LaScTa2O8 [C222] by DFT (PBEsol) => average distance from La to its 6 nearest neighbors 2.378 Å
monoclinic LaYGeI₂ [P2/m, No. 10] by PBE+D3(BJ) => average distance from La to its 6 nearest neighbors 3.134 Å, average distance from Y to its 6 nearest neighbors 3.045 Å